compound	space group	case	method	remark	result	experiment
HfZr$_3$CN$_3$	#156	-	PBEsol	-	softest optical mode frequency at q = 0 (negative if unstable) 101.7 cm-1; ab-plane electron-phonon resistivity at 300 K 29.79 uOhm cm; phonon-limited resistivity along the c axis at 300 K 11.68 uOhm cm; e-ph coupling constant 0.404; electron mean free path at 300 K 7.989 nm	-
VRu$_2$Hg	#225	P = 10 GPa	r2SCAN	-	cell length a 6.124 angstrom; D$_{calc}$ 13.12 g cm⁻³; mean nearest-neighbour distance 2.652 angstrom; mean distance between the mercury site and the 8 closest atoms 2.652 angstrom	-
Sr$_2$GaO$_3$H	#107	-	RPA@r2SCAN	-	enthalpy of formation -2.3 eV per atom	-
Ti$_3$Mo$_3$C$_4$N$_2$	#99	-	LDA	doubtful: it includes the strain energy of another functional's geometry	enthalpy of formation -0.8 eV per atom	-
LaYMo$_2$N$_6$	#38	(010) biaxial strain, ε$_∥$ = -2.25%, ε$_⊥$ = 0	LDA	-	theoretical minimum direct energy gap 0.895 eV	-
CrPt4Pd	Pmmm	-	HSE06	-	mean atomic volume 15 Å³/atom	-
wurtzite aluminium nitride	#186	-	PET-OMat-S+D3(BJ) (machine-learned potential)	-	κ$_l$,avg (300 K) 317.0 W/(m·K); in-plane (⊥ c) lattice thermal conductivity at 300 K 328.8 W/(m·K); lattice thermal conductivity in the c direction at 300 K 293.2 W/(m·K); mean phonon thermal conductivity κ$_{ph}$ at 300 K, excluding phonon-isotope scattering 317.4 W/(m·K)	thermal conductivity 2.85 W/(cm K), or 285 W/(m K) (2H), thermal conductivity 170 W/(m K) (packaging ceramic), thermal conductivity 285 W/(m K) (300 K)
Zn$_2$HfO$_4$	#74	-	HSE12s+SOC	-	theoretical energy band gap 4.3 eV	-
CsLiHgS$_2$	#119	-	PBEsol	doubtful	static ε$_r$ 14	-
Zn4SSeTe2	Cm	-1.5% uniaxial strain along [010]	PBEsol	-	mean atomic volume 24 Å³/atom	-
BaLa2Cu	P4mm	-	HSE06	-	theoretical energy band gap 0.0 eV	-
InSb$_2$	#164	-	r2SCAN	doubtful	electrical resistivity at 300 K 27 uOhm cm	-